Task: estimate the PBEsol result for a Co substitutional on Ni (Co_Ni) in CaF2-type nickel disilicide (remark: not checked against measurements).
Answer: isotropic principal value of the elastic dipole (positive if it expands the crystal) -3.1 eV

Task: estimate the optB88-vdW//r2SCAN+rVV10 result for an inhibitor layer of (dimethylamino)trimethylsilane (bound by SiMe3(NMe2) → SiC5H14N* + ½ H2) on bare copper(100) (cell footprint 1.01 nm²) (remark: r2SCAN+rVV10 missed its lab check on layers' densities and losses; the full layer is unfavourable at 200 °C and 100 Pa).
Answer: saturation coverage (until sites run out or further molecules gain over 0.5 eV less than the first) 2.0 molecules per nm²

Q: What does r²SCAN give for F on O's site in amorphous In-Ga-Zn oxide (In:Ga:Zn = 10:1:1) (at an O site originally bonded to Zn at 1.97 Å, In at 2.13 Å, Ga at 2.15 Å, In at 2.21 Å, Fermi level at the conduction band minimum, against ½F2 and ½O2) (remark: a learned potential made the glass; not checked against measurements; one site in one model)?
A: The formation energy (charge +1) is -1.82 eV.

Task: estimate the harmonic transition-state theory on optB88-vdW//rev-vdW-DF2 result for the reaction PO* → O* + P* on Al/Sc-terminated Al3Sc(111) (remark: the same calculation in rev-vdW-DF2 missed its lab check on barriers; the saddle has no imaginary mode on a rigid slab).
Answer: log10 of the forward rate constant in s⁻¹ (200 °C) 10.7, log10 of the forward rate constant in s⁻¹ (300 °C) 11.1, log10 of the forward rate constant in s⁻¹ (400 °C) 11.4 and log10 of the backward rate constant in s⁻¹ (300 °C, per site at unit coverages) -7.1